Crystal  Symmetry  System  Functional  Remark  Result
NbV<sub>4</sub>Fe<sub>5</sub>  #123  -  DFT-PBEsol  -  net moment 0.15 μB/atom
CaCuIn(10-10)  #189  12.7-Å-thick slab  PET-OMat-S (machine-learned potential)  -  surface energy 0.78 J/m2
GeSbTe3  P21/m  -  DFT-HSE06  -  density of states within about 0.4 eV of the Fermi level 0.414 states/eV per atom
BaAs<sub>2</sub>Te<sub>2</sub>Se<sub>6</sub>(110)  #2  4.3-Å-thick slab  HSEsol  -  electron affinity 3.29 eV
ScNbB<sub>3</sub>  #63  V<sub>B</sub><sup>0</sup> defect (site 1 of 3), supercell of 50 atoms  r2SCAN+SOC  -  density of states within about 0.4 eV of the Fermi level 0.301 states/eV per atom
Co<sub>2</sub>PdNi<sub>6</sub>  #12  -  r2SCAN+rVV10  -  density of states within about 0.4 eV of the Fermi level 1.034 states/eV per atom; spin polarisation near the Fermi level -72.95 %; largest spin moment on one atom 2.036 μB
Cu2InSn  Pmmn  (100) surface, 8.2 Å film  DFT-PBEsol  doubtful  density of states within about 0.2 eV of the Fermi level 0.475 states/eV per atom
LaCoAl(010)  #14  8.8-Å-thick slab  HSE12  -  density of states within about 0.2 eV of the Fermi level 0.360 states/eV per atom
Nb4MoCN4  P3m1  Ta substituting for Nb (site 2 of 4), 1 in 16  PET-MAD-S 1.6 (machine-learned potential)  -  substitution energy -0.05 eV
AgCuNiSn(010)  #11  8.6-Å-thick slab  DFT-r2SCAN  -  mean distance to the nearest neighbour 2.593 Å; distance between the film's outermost nuclei 7.141 Å; shortest distance between two atoms 2.483 Å
SrFe<sub>2</sub>O<sub>6</sub>  #162  -  MGGAC  -  net moment 0.67 μB/atom
Zr<sub>4</sub>PtCu  #123  V<sub>Zr</sub><sup>0</sup> defect (14-fold site), 24-site supercell, all Δμ = 0 relative to the elemental phases  SevenNet-0 (machine-learned potential)  -  defect formation energy 2.34 eV
Al2BiSbO8  Cmmm  -  TASK  -  theoretical widest gap near the Fermi level 1.594 eV; theoretical gap between filled and empty levels 1.404 eV
TiTa<sub>2</sub>Si<sub>2</sub>(100)  #127  9.9-Å-thick slab  optB88-vdW  -  theoretical band gap 0.00 eV
BaCu<sub>2</sub>O<sub>3</sub>  #10  -  DFT-HSE06  -  theoretical band gap 0.00 eV
ZrMo2Se4Te2  Cm  sheet, 2 layers  HSE06+D3(BJ)  doubtful  work function 5.15 eV
Sr<sub>2</sub>AgGa<sub>3</sub>Ge<sub>4</sub>  #115  V<sub>Ga</sub><sup>0</sup> defect (5-fold site), 30-site supercell, all Δμ = 0 relative to the elemental phases  PET-OMat-S (machine-learned potential)  -  defect formation energy 0.64 eV
PtPd<sub>3</sub>Te<sub>2</sub>Se<sub>6</sub>  #1  -  r2SCAN+D3(BJ)  -  density 8.187 g/cm³; mean distance to the nearest neighbour 2.547 Å; lattice constant a 6.283 Å; lattice constant b 6.292 Å; lattice constant c 7.620 Å; mean distance from Te to its 3 nearest neighbours 2.655 Å
KSnFBr2  P21/m  -  HSE12s  -  theoretical smallest direct gap 3.837 eV
BaIrIn<sub>2</sub>  #160  Sn<sub>In</sub> defect (site 2 of 2), site fraction 1/16  DFT (LDA)  doubtful: it includes the strain energy of another functional's geometry  substitution energy -0.42 eV
PdTe<sub>4</sub>  #2  V<sub>Pd</sub><sup>0</sup> defect, Pd-rich environment, 30 atoms per supercell  OFR2  doubtful: it includes the strain energy of another functional's geometry  defect formation energy 1.65 eV
AlGeTe<sub>3</sub>  #162  2D slab, layer number N = 1  rVV10  -  theoretical band gap 1.00 eV
VW<sub>2</sub>(001)  #139  9.2-Å-thick slab  TM  -  work function 4.37 eV
Sc<sub>2</sub>BiSbTe<sub>6</sub>  #8  -  TASK  -  theoretical band gap 1.05 eV